First-principles data

| Formula | Space group | System | Theory | Remark | ⁷⁵As isotropic hyperfine coupling constant a_iso [MHz] | Axial hyperfine interaction parameter b for ⁷⁵As (where A∥ = a + 2b) [MHz] |
|---|---|---|---|---|---|---|
| zinc-blende GaAs | F-43m | complex of Mg substituting for Ga and the H interstitial, charge -1, spin 1/2, about Cs symmetry, nucleus: As with 1 H at 1.71 Å, 3 Ga at 2.45 to 2.57 Å and 1 Mg at 2.58 Å, 1.71 Å from the atom with the most spin | r²SCAN on HSE06 geometries | this charge is never the stable one; not fully relaxed; the isotropic part lacks core polarization; in a test radical the isotropic part was over 25% off the all-electron value | 602 | 27.3 |